PBEsol + transition-state theory with r2SCAN vibrations predicts that Os2Al3 in I4/mmm (Os-rich by 0.2 at.%) (remark: the same calculation in r2SCAN missed its lab check on diffusion in compounds; uses lower magnetic states in which it wasn't relaxed; a lower path may exist) has an activation energy for net-transport (non-tracer) diffusion of Os in the basal plane at 300 °C of 2.59 eV, a lg(D⊥c/(cm²/s)) of Os, net-transport non-tracer diffusivity, T = 100 °C of -38.9, a lg(D⊥c/(cm²/s)) of Os, net-transport non-tracer diffusivity, T = 300 °C of -26.7 and a lg(D⊥c/(cm²/s)) of Os, net-transport non-tracer diffusivity, T = 400 °C of -23.4.